First-principles data

| Crystal | Space group | Method | ΔEf [eV atom⁻¹] |
|---|---|---|---|
| HfZrCo2Zn | Imm2 | PBEsol | -0.4 |
| LaIrAl5 | P4/mmm | PBEsol | -0.6 |